crystal, functional, remark, valence band offset of the film with respect to the substrate [eV], conduction band offset of the film with respect to the substrate [eV]
I4/mmm Ba2PbO4(001) on I4/mmm Ba2ZrO4(001), r2SCAN+rVV10 with HSE06 band edges, -, 0.0853, -2.12
Fm-3m SrSe(100) on F-43m YNiSb(100), r2SCAN+rVV10 with HSE06 band edges, -, -2.57, -0.0358
SrCO3(101) (Pnma) on BaS(100) (Fm-3m), r2SCAN+rVV10 with HSE06 band edges, -, -2.27, 1.07
"Fm-3m NaI(110) on P-4m2 InGaSb2(100) [zincblende (110)], fit 2", r2SCAN+rVV10 with HSE06 band edges, -, -2.34, 2.01
R3c LiTaO3(11-20) on P42/mnm GeO2(100), r2SCAN+rVV10 with HSE06 band edges, -, -0.865, 0.629
P3221 SiO2(10-10) on P63mc ZnO(10-10), r2SCAN+rVV10 with HSE06 band edges, -, -1.37, 3.97
RbI(100) (Fm-3m) on MgIn2S4(100) (Fd-3m), r2SCAN+rVV10 with HSE06 band edges, -, 0.748, 2.63
Fm-3m SrO(100) on Fm-3m CaO(100), r2SCAN+rVV10 with HSE06 band edges, -, 0.0739, -0.463
Pnma Li3PO4(100) on Pmc21 ScAlN2(100) [wurtzite (11-20)], r2SCAN+rVV10 with HSE06 band edges, -, -1.88, 1.88
PbI2(0001) (P6_3mc) [4H polytype] on Sb2S3(100) (Pnma), r2SCAN+rVV10 with HSE06 band edges, -, -0.738, -0.324
I41/a CaZnF4(001) on Pmc21 AlGaN2(100) [wurtzite (11-20)], r2SCAN+rVV10 with HSE06 band edges, -, -3.41, 0.0214
NaCl(100) (Fm-3m) on SrZnO2(001) (Pnma), r2SCAN+rVV10 with HSE06 band edges, -, -2.18, 0.652
GaSe(0001) (P-6m2) on Bi2Te2S(0001) (R-3m), r2SCAN+rVV10 with HSE06 band edges, -, -0.0793, 1.47
Al2O3(0001) (R-3c) on GaS(0001) (P6_3/mmc), r2SCAN+rVV10 with HSE06 band edges, -, -1.02, 4.90
P-3m1 MgO2H2(0001) on Pnma CaSc2O4(100), r2SCAN+rVV10 with HSE06 band edges, -, -1.14, 0.212
BaSnO3(100) (Pm-3m) on PbS(100) (Fm-3m), r2SCAN+rVV10 with HSE06 band edges, -, -2.52, -0.379
BaSiO3(001) (P2_12_12_1) on KHoS2(10-14) (R-3m), r2SCAN+rVV10 with HSE06 band edges, 4f levels left out, -1.91, 1.37
PbZrO3(011) (Pbam) on PtS(110) (P4_2/mmc), r2SCAN+rVV10 with HSE06 band edges, -, -1.35, 0.622
"P63/mmc BN(0001) on Fm-3m CeO2(111), fit 2", r2SCAN+rVV10 with HSE06 band edges, -, 0.859, 2.90
LiI(100) (Fm-3m) on ZnIn2Se4(100) (I-4), r2SCAN+rVV10 with HSE06 band edges, -, 0.936, 4.08
Fd-3m ZnGa2O4(111) on Pbam Ca2SnO4(010), r2SCAN+rVV10 with HSE06 band edges, -, -0.365, -0.421
La2O3(110) (Ia-3) on BaSrTi2O6(100) (I4mm) [perovskite (110)], r2SCAN+rVV10 with HSE06 band edges, -, -0.157, 1.45
NiWO4(120) (P2/c) on Nb2O5(100) (C2/c), r2SCAN+rVV10 with HSE06 band edges, -, 1.26, 1.04
Zn2SnO4(010) (Imma) [spinel (110)] on BaSnO3(110) (Pm-3m), r2SCAN+rVV10 with HSE06 band edges, -, 0.0310, 0.262